{"formula": "TaNb4Si3", "sg": "I4/mcm", "case": "(1 0 0) facet, 10.0 Å thick layer", "xc": "DFT (PBEsol)", "work function Φ [eV]": 4.34}